DFT results

non-crystalline InGaZnO₄, Zn atom (bonded to 5 O; 3.00 Å from the defect) at interstitial H (charge -1; as H on metal; nearest metals In at 1.8 Å, In at 2.0 Å, Ga at 2.7 Å, Zn at 2.7 Å and Zn at 3.0 Å)
functional: HSE06 on r2SCAN geometries
remark: such values missed their lab check; a learned potential made the glass; usually not the lowest form at this charge; includes a lasting rearrangement of the glass
quadrupole coupling C_Q of ⁶⁷Zn: 30.4 MHz